Calculated properties

Task: estimate the r2SCAN+D3(BJ) result for monoclinic C4H12Br4CuN2 [C2/c, #15].
Answer: volume 12.0 Å^3/atom

Q: What does r2SCAN give for Fe2Pt [P-3m1]?
A: The volume is 13.4 Å^3/atom.

Q: What does PBEsol give for orthorhombic ordered Ga0.5Al0.5P0.5As0.5 [Pmm2, #25]?
A: The median of the energy distribution of optical transitions is 4.184 eV.

Q: What does r2SCAN give for RuPdAs [F-43m]?
A: The calculated density is 9.891 g/cm3, the average nearest-neighbor distance ⟨dNN⟩ is 2.488 angstrom, the cell parameter a is 5.745 angstrom and the average of the 8 shortest interatomic distances from the As site is 2.488 angstrom.